Calculated properties

* PbNb3S6 [P63/mcm]: r2SCAN shear modulus 42.5 GPa, Young's modulus 106 GPa, Poisson ratio 0.24, density 5.12 g/cm³, hydrostatic bulk modulus 66.1 GPa, universal anisotropy index 0.74
* tetragonal Zn₂Fe₂OTe₃ [P4̄m2, No. 115]: r2SCAN bulk modulus 59 GPa
* monoclinic InTaVO₆ [C2/c, No. 15]: r2SCAN+U mean spins with what they induce (V) 1 μB
* monoclinic InSbS₄ [P2/m, No. 10]: r2SCAN+rVV10 bulk modulus 34 GPa
* monoclinic TiNb [P2₁/m, No. 11]: r2SCAN mean Bader basin volume (Ti) 14.4 Å³, mean Bader basin volume (Nb) 20.9 Å³
* tetragonal Nb₆NiRu [I4/mmm, No. 139]: r2SCAN mean Bader charge (Nb) 0.36 e, mean Bader charge (Ni) -0.80 e, mean Bader charge (Ru) -1.37 e
* orthorhombic Sr₂Au [Cmc2₁, No. 36]: r2SCAN absorption of a small sphere in water (400 to 700 nm) 58 μm²/μm³, absorption of a small sphere in water (700 to 1350 nm) 5.9 μm²/μm³
* tetragonal MgPd₂In₂ [P4/mbm, No. 127]: r2SCAN unscreened plasma energy of free electrons 5.36 eV, least unscreened plasma energy over polarisations 4.91 eV, lowest plasmon 10.54 eV, plasmonic quality −ε1/ε2 at 633 nm 0.22, sunlight absorbed by an opaque piece 35 %, daylight through a 10 nm film 17 %
* monoclinic Cu₅Zn₄Te₃O₁₈ [C2/c, No. 15]: r2SCAN electron density of states mass 13 m_e, effective density of conduction states at 300 K 1.2e+21 per cm³, distance to the next conduction band of its spin 0.00 eV, hole mass 11 m_e, hole density of states mass 9.1 m_e, effective density of valence states at 300 K 6.9e+20 per cm³
* Fe3Ge [Fm-3m]: r2SCAN log moment slope with log volume 1.00, hydrostatic bulk modulus 155 GPa
* rhombohedral FeAuF₆ [R3̄, No. 148]: r2SCAN+U electrons per atom (filled shells, Fe 3d) 5.5, band centre from the valence band top (filled shells, Fe 3d) -5.93 eV, electrons per atom (filled shells, Au 5d) 8.7, band centre from the valence band top (filled shells, Au 5d) -3.33 eV, electrons per atom (filled shells, F 2p) 5.6, band centre from the valence band top (filled shells, F 2p) -3.36 eV
* rhombohedral Ca₃Ag₈Zn [R3m, No. 160]: r2SCAN resistivity times mean free path along worst axis 18.4 ×10⁻¹⁶ Ω m²